Calculated properties

- amorphous Si₃N₄ with surface densities of 4.3 NH₂ and 4.3 NH per nm², reaction N-H* + Hf(NMe2)4 → N-Hf(NMe2)3* + HNMe2 (Hf(NMe2)4 = tetrakis(dimethylamido)hafnium) at a full inhibitor layer of octylphosphonic acid (bound by OctPO3H2 + NH2* → PC8H18O3* + NH3; 4.3 per nm²), less one molecule per cell,, 1.16 nm² cell, gas at 10 Pa: transition-state theory on HSE06-D3(BJ)//r2SCAN+rVV10 (remark: not checked against measurements; from a constrained structure, not a true saddle; its edge-sharing tetrahedra may be unusually reactive; one patch of a glass that a learned potential made; the final products' energy is unknown; the reference layer relaxed to a lower form; the slab has a lower form; with estimated vibrations) log10 of net reaction events per site per second at 150 °C, disregarding competing reactions -63.4, log10 of net reaction events per site per second at 250 °C, disregarding competing reactions -52.5, log10 of net reaction events per site per second at 350 °C, disregarding competing reactions -45.2
- Si(100)-(2×1), with one H on each dimer atom, reaction Mo(NtBu)2(NMe2)2 → MoC12H30N4(H)* (in which the surface's Si-H bond parts, with what it took from the surface in brackets; Mo(NtBu)2(NMe2)2 = bis(tert-butylimido)bis(dimethylamido)molybdenum), 2.36 nm² cell: optB88-vdW//r2SCAN+rVV10 (remark: r2SCAN+rVV10 missed its lab check on barriers; from a constrained structure, not a true saddle) ETS − EIS, with the adsorbed state as initial state (IS) 0.44 eV, apparent activation energy relative to the separated reactants -0.44 eV